{"formula": "Pd3Cu2Au8", "sg": "P2/m", "xc": "r2SCAN meta-GGA", "density of states at the Fermi energy including spin-orbit interaction [per eV per atom]": 0.32}
{"formula": "La2InSn", "sg": "Amm2", "xc": "r2SCAN meta-GGA", "volume [A^3/atom]": 32.7}
{"formula": "Mg2Pd8Se", "sg": "Immm", "xc": "r2SCAN meta-GGA", "lightness (L*)": 80, "CIELAB a*": -2, "CIE 1976 b* coordinate": 4, "chroma C*": 4}
{"formula": "KMnNpO6", "sg": "P312", "xc": "HSE06 hybrid DFT", "computed minimum direct energy gap [eV]": 2.94, "computed E_gap with SO coupling [eV]": 2.63}
{"formula": "Ba2GaN", "sg": "Pnma", "xc": "r²SCAN+rVV10", "interband contribution to ε2 at 3 eV": 5.8, "interband contribution to ε2 at 5 eV": 4.5}
{"formula": "C12H12N2O5S", "sg": "P-1", "xc": "r²SCAN+rVV10", "E above hull [meV/atom]": 194, "cohesive energy [eV per atom]": 4.97, "ρ [g/cm³]": 1.66}
{"formula": "Ca2RhCu3Ga4", "sg": "P-4m2", "xc": "r2SCAN meta-GGA", "average Bader volume of Ca [Å³]": 13.6, "average Bader volume of Rh [Å³]": 21.8, "average Bader volume of Cu [Å³]": 17.4, "average Bader volume of Ga [Å³]": 18.1}
{"formula": "SrMgIn2", "sg": "P4/mmm", "xc": "r2SCAN meta-GGA", "unscreened Drude ħω_p [eV]": 6.10, "minimum unscreened ħω_p over polarizations [eV]": 4.14, "energy of the lowest plasmon mode [eV]": 10.88, "plasmonic figure of merit −ε′/ε″ at 633 nm": 0.98, "absorptance averaged over the solar spectrum in the opaque limit [%]": 28, "daylight transmittance of a 10 nm film [%]": 33}
{"formula": "Y4Pd15Sb", "sg": "P4/mmm", "xc": "r2SCAN meta-GGA", "interband contribution to ε2 at 0.5 eV": 44, "interband contribution to ε2 at 0.75 eV": 27, "interband contribution to ε2 at 1 eV": 20, "interband contribution to ε2 at 1.25 eV": 17, "interband contribution to ε2 at 1.5 eV": 17, "interband contribution to ε2 at 2 eV": 18}
{"formula": "NaCuInCl6", "sg": "C2", "xc": "HSE06 hybrid DFT", "computed energy band gap [eV]": 2.91}
{"formula": "BiNiRhO6", "sg": "P4_2nm", "xc": "r²SCAN+U", "dE_g/dP [meV/GPa]": -19.3, "computed band gap volume deformation potential [eV]": 3.29, "computed hydrostatic deformation potential of the lowest direct gap (dE/d ln V) [eV]": 1.24, "d ln μ/d ln V of the magnetic moment μ": 0.57, "bulk modulus B [GPa]": 171}
{"formula": "C19H18O2", "sg": "Cc", "xc": "HSE06 hybrid DFT", "computed minimum direct energy gap [eV]": 3.93, "computed E_gap with SO coupling [eV]": 3.89}
{"formula": "VNi12Sb3", "sg": "P4/mmm", "xc": "r2SCAN meta-GGA", "V 3d electron count per atom (filled states)": 3.9, "DOS-weighted average of E − EF over occupied V 3d states [eV]": -2.97, "Ni 3d electron count per atom (filled states)": 8.9, "DOS-weighted average of E − EF over occupied Ni 3d states [eV]": -2.18, "Sb 5s electron count per atom (filled states)": 1.6, "DOS-weighted average of E − EF over occupied Sb 5s states [eV]": -11.13}
{"formula": "RbAgCdCl4", "sg": "P2_1/m", "xc": "r²SCAN+rVV10 shifted to the HSE06 gap", "refractive index along the b axis at 589 nm": 1.76, "refractive index n at 589 nm for polarisation normal to (100)": 1.78, "c-axis refractive index at 589 nm": 1.81}
{"formula": "GaGeTe3", "sg": "Cmc2_1", "xc": "r²SCAN+rVV10", "Te 5s electron count per atom (filled states)": 1.8, "DOS-weighted average of E − EF over occupied Te 5s states [eV]": -10.95, "Te 5p electron count per atom (filled states)": 4.1, "DOS-weighted average of E − EF over occupied Te 5p states [eV]": -2.50}
{"formula": "Ba2AgSn", "sg": "P2_1/m", "xc": "r2SCAN meta-GGA", "interband contribution to ε2 at 3 eV": 6.8, "interband contribution to ε2 at 5 eV": 4.9}